First-principles data

HSE06 predicts that Sr replacing Ba in Ba2CdO6W in I4/m (1 in 6) has a substitution energy of 0.27 eV.

r2SCAN predicts that BaF6Mo in R-3 has a volume of 23.5 Å³ per atom.

r2SCAN+SOC predicts that a neutral missing Sn atom in AsSbSnSr2 in P-1 (30-atom cell, from the pure elements) (remark: doubtful: it includes the strain energy of another functional's geometry) has a formation energy of 1.33 eV.

PET-OMat-S (machine-learned potential) predicts that a neutral missing Sb atom (site 1 of 3) in Al5InP3Sb3 in P3m1 (48-atom cell, from the pure elements) has a formation energy of 0.83 eV.

rev-vdW-DF2 predicts that AsBr2La2 in P-3m1 has a density of states within about 0.4 eV of the Fermi level of 0.372 states/eV per atom.

HSE06 predicts that the (100) surface plane of FeZr3 in Cmcm (4.9 Å film) (remark: doubtful: it includes the strain energy of another functional's geometry) has a surface energy of 1.28 J/m².

SevenNet-l3i5 (machine-learned potential) predicts that ordered Hf1.5Zr1.5GaO in Cm (remark: doubtful: it relaxed to a cell whose proportions differ from the given one's by over 8%) has a formation energy of -1.28 eV per atom.

HSE06+D3 predicts that a sheet of SiS in Cmc21 (1 layer) has a cleavage energy of 0.18 J/m².